1. Zn at the symmetric Σ5 (310)[001] tilt GB in Mo (bcc), substituting for Mo, 3.19 solute atoms per nm²: r2SCAN d_min(Zn-Mo) 2.54 Å, QTAIM (Bader) atomic charge of the Zn solute -0.32 e, extra boundary-normal displacement of the grains compared with the clean boundary (positive = expansion) -0.07 Å
2. amorphous Al2O3 between Mo(110) electrodes with 6.2 more O per nm², Mo atom (bonded to 1 O at 2.21 Å, 9 Mo at 2.59 to 3.25 Å and 1 Al at 2.75 Å; bonded to the added Al; in the electrode's outer plane) at Al on Mo's site (1.0 Å outside the electrode's outer plane) in a stack: LAK ΔSCF on r2SCAN geometries (remark: atoms' shifts narrowly missed their lab check; one small model of the interface; the stack has a lower, rebuilt form) E_B(Mo 3d, with defect) − E_B(Mo 3d, same atom without defect) -0.28 eV
3. amorphous In-Zn mixed oxide with a molar In-to-Zn ratio of 1:5, In atom (bonded to 5 O; to 4 O without the defect; 3.64 Å from the defect) at an O vacancy holding two H (charge +2; as one H on metal and a hydroxyl; the missing O was bonded to 2 In and 2 Zn; nearest metals Zn at 1.8 Å, In at 2.4 Å, In at 2.4 Å, Zn at 2.8 Å and Zn at 3.6 Å): r2SCAN (remark: such values missed their lab check, which had only other elements; a learned potential made the glass) C_Q (e²qQ/h) of ¹¹⁵In -231 MHz, electric-field-gradient (EFG) asymmetry η 0.18
4. N dangling bond (backed by two Si) near the interface of SiO2 on Si3N4 (model 2), 1.6 Å into the amorphous Si3N4 from interface 2: r2SCAN (remark: one site in one model; shallow levels aren't counted) stable charge state q at E_F = E_V (amorphous Si3N4) 0.00 e, stable defect charge for the Fermi level at the bottom of the conduction band of amorphous Si3N4 -1 e
5. hydroxylated monoclinic HfO2(-111) with 2.3×10¹⁴ cm⁻² terminal and 2.3×10¹⁴ cm⁻² bridging OH groups, reaction O-SiH2(NEt2)* + H2O → O-SiH2(OH)* + HNEt2 (co-reactant's ligand exchange; following O-H* + SiH2(NEt2)2 → O-SiH2(NEt2)* + HNEt2; the grafted Si is bonded to one O of the surface), 1.31 nm² cell: r2SCAN+rVV10 (remark: this method missed its lab check on barriers; a higher saddle may lie on the way; the barrier may be largely the molecule's release from another site) barrier height referenced to the adsorbed state 0.88 eV, transition-state energy relative to the separated reactants -0.53 eV, ΔE‡_rev (referenced to an intermediate) 0.44 eV, E_a,overall incl. desorption (largest energy increase from any state to a later one) 0.95 eV
6. HF-induced splitting of GeH(OH)2-SiH3 (SiGe model cluster) at its Ge–Si bond with H3O⁺ as co-reactant under aqueous conditions, 3 further explicit waters, etchant at 1 mol/L, its parts already together, an alternative to the lowest path found, associative path: ωB97M-V/SMD//B3LYP-D4 (remark: this method missed its lab check; ωB97M-V's barriers for Ge and SiGe are far above those from measured etch rates) ΔG‡ at 25 °C (maximum rise in G from the reactants or any prior minimum) 181.4 kJ mol⁻¹
7. orthorhombic Ni2Si (space group No. 62), vacancy-assisted Rh migration, on Ni's site, paired with a vacancy of Ni, axes b < a < c, rich limits set by the pure elements or spontaneous vacancies, ignoring other compounds: optB86b-vdW on r2SCAN geometries (remark: the same calculation in r2SCAN missed its lab check; diffusion in real samples may be far faster) activation energy of diffusion with equilibrium vacancies, Ni-rich 2.26 eV, activation energy of diffusion with equilibrium vacancies, Si-rich 1.46 eV
8. pristine tantalum (110) substrate, Si atom (bonded to 2 N and 2 C) of intact adsorbed SiMe2(NMe2)2, coverage 0.81 per nm²: r2SCAN ΔSCF on r2SCAN+rVV10 geometries (remark: its lab check passed, but had no case like this; at best metastable, as a reacted form is lower) Si 2p3/2 core-level binding energy (CLBE, Fermi-level reference, aligned to one measured peak) 102.13 eV
9. a Si vacancy near the interface of HfO2/SiO2 on Si(110), 4.4 Å into the Si from interface 4, the lower (110) face of Si against SiO2, at a site bonded to 4 Si: HSE06 (remark: one site in one model; a broken-symmetry spin state) net spin moment of the cell at charge 0 0.00 μB, d(Si–Si), shortest across the vacancy in the 0 charge state 2.76 Å, maximum on-site spin moment from Hirshfeld partitioning, on Si, charge state 0 -0.54 μB
10. amorphous In-Ga-Zn oxide (In:Ga:Zn = 3:1:2), O atom (bonded to 2 In and 2 Ga; 3.92 Å from the defect) at an O vacancy holding two H (charge +2; as one H on metal and a hydroxyl; the missing O was bonded to 4 In; nearest metals In at 2.1 Å, In at 2.3 Å, In at 2.3 Å, In at 2.6 Å and Ga at 3.5 Å): LAK on r2SCAN geometries (remark: such values missed their lab check; a learned potential made the glass) ¹⁷O quadrupolar coupling constant C_Q -2.24 MHz
11. bixbyite In2O3, N_O–V_O pair, net spin 1 μB at charge +2 and 0 μB at charge +1, in a metastable form at charge +2: HISS + one-dimensional multiphonon theory with HSE06 coupling (remark: one charge is never the lowest (negative U); the host also self-traps holes; the repulsion is overstated; such values missed their lab check badly, and real capture can be far faster) direct MPE hole capture cross section at 300 K (initial charge +1) 5.9e-20 cm²
12. trigonal Al3Pd2 (space group No. 164), suspended (10-10)-oriented film, 0.44 nm in thickness,, 4 atomic layers, both faces Al-terminated, 300 K, current along [1-210], by projection on atomic spheres: r2SCAN (remark: very sensitive to the Fermi level) ballistic conductance projected onto layer 1 from the top (Al), normalised to the total 14.6 %, layer-resolved ballistic conductance fraction (layer 2 from the top, mixed Al–Pd plane) 35.4 %
13. amorphous In-Ga-Zn oxide (In:Ga:Zn = 4:1:1), Ga atom (bonded to 5 O; 2.79 Å from the defect) at interstitial H (charge -1; as H on metal; nearest metals Zn at 1.6 Å, In at 1.9 Å, Ga at 2.8 Å, In at 2.9 Å and Ga at 3.0 Å): HSE06 on r2SCAN geometries (remark: such values missed their lab check; a learned potential made the glass; usually not the lowest form at this charge; includes a lasting rearrangement of the glass) ⁷¹Ga C_Q -16.5 MHz
14. clean (100) facet of the cubic polymorph of TaN (distorted structure), surface Ta atom (bonded to H and 5 N; 0.6 Å below the adsorbate-free surface's top heavy atom; one of 3 alike) beside reacted SiH3Cl (split into SiH2 (on N and Ta), H (on Ta) and Cl (on Ta)), coverage 0.65 per nm²: RPBE ΔSCF on r2SCAN+rVV10 geometries (remark: its lab check passed, but had no case like this; the thin slab distorts; the surface is metastable, as it has a lower form; the slab is probably too thin, so it may be 0.4 eV off; other products may be lower) tantalum 4f7/2 core-electron binding energy shift (ΔCEBE) from the same level in the substrate -0.32 eV
15. dissociation of adsorbed SiCl4 into adsorbed SiCl3 and Cl on I-covered, Si-terminated tetragonal MoSi2(112) (5.6 I nm⁻²), 1.24 nm² cell: RPBE//rev-vdW-DF2 (remark: the surface itself rearranges; the barrier may be too high, as the path starts above the reactants' lowest state; the layer rearranges into a higher form than its reference, and a lower one may exist; the search may have missed a lower arrangement of the layer; the reactant is unbound in this method, so this means little) activation energy from the adsorbed reactant 3.73 eV
16. C-type Dy2O3, C_O defect: r2SCAN (remark: the spin is unsure) unpaired-spin count for q = +6 0.0
17. hydroxylated α-Al2O3(0001) with 15.3 bridging OH per nm², reaction O-H* + BEt3 → O-BEt2* + C2H6 (first ligand exchange), 1.37 nm² cell: transition-state theory on HSE06-D3(BJ)//r2SCAN+rVV10 (remark: r2SCAN+rVV10 missed its lab check on barriers; a higher saddle may lie on the way; other bonds change too) log10(k/s⁻¹) from the adsorbed state at 100 °C -7.7, log10(k/s⁻¹) from the adsorbed state at 200 °C -3.4, log10(k/s⁻¹) from the adsorbed state at 300 °C -0.6, log10(k/s⁻¹) from the adsorbed state at 400 °C 1.3
18. a 2-atom Mg cluster on bare β-Si3N4(0001), lowest form found, unreacted with the surface: PBEsol (remark: the same calculation in r2SCAN+rVV10 missed its lab check; the intact adatom is only metastable; the surface is metastable, as it has a lower form) binding energy per atom relative to isolated adatoms (positive = bound) 0.03 eV, single-atom removal energy, referenced to an isolated adatom on the surface 0.05 eV
19. monoclinic ZrO2, Cl_O–Sr_Zr pair, charge -2, spin 1/2, on the O site with 3 Zr at a mean 2.09 Å, about C1 symmetry, nucleus: Zr with 7 O at 2.06 to 2.30 Å, 3.09 Å from the atom with the most spin: PBEsol on HSE06 geometries local spin population from Voronoi analysis 0.176 electrons
20. gaseous IrH, name: iridium monohydride: binary-encounter-Bethe (BEB) theory on G0W0 levels//ωB97X-D3(BJ) (remark: not checked against measurements) Maxwellian EII rate coefficient at kT_e = 2 eV 7.1e-16 m³/s, Maxwellian EII rate coefficient at kT_e = 3 eV 4.3e-15 m³/s, Maxwellian EII rate coefficient at kT_e = 5 eV 2.1e-14 m³/s, Maxwellian EII rate coefficient at kT_e = 10 eV 8.1e-14 m³/s
21. a shorted capacitor of wurtzite Al0.67Sc0.33N (0001) between Pt(111) electrodes, 8 cation planes thick, ordered alloy with zigzag chains of the rarer cation, fcc Pt strained to fit the film, abrupt single-domain model, polarized from bottom to top, with one N vacancy in the layer of cation plane 5 from the bottom, one per 55 Å², neutral cell: r2SCAN+rVV10 (remark: not checked against measurements) d(vacancy–nearest Sc) after relaxation 2.10 Å, d(vacancy–nearest N) after relaxation 2.93 Å, d(vacancy–nearest Al) after relaxation 1.90 Å
22. polar o-Hf0.75Zr0.25O2 with 6.25% of the cations replaced by Ca and 3.12% of the O sites left vacant as compensation, stress-free, one quasi-random Hf23Zr7Ca2O62 cell, lowest unconstrained path found for polarization reversal in 32 formula units: LDA (remark: not checked against measurements) polarization reversal barrier 26.6 meV per formula unit
23. tetragonal Al3Nb (space group No. 139), vacancy-assisted Os migration, on Al's site, paired with a vacancy of Al: r2SCAN (remark: not checked against measurements; activation energies built on it missed their lab check) E_m in the (001) plane 1.33 eV, upper bound on the 3D migration barrier 1.73 eV, energy of the highest solute–vacancy exchange transition state above the lowest-energy solute–vacancy pair 1.33 eV
24. cubic TiC (space group No. 225), vacancy-assisted Bi migration, on Ti's site, paired with a vacancy of Ti: optB86b-vdW on r2SCAN geometries (remark: not checked against measurements) vacancy–solute binding energy, positive for attraction 3.32 eV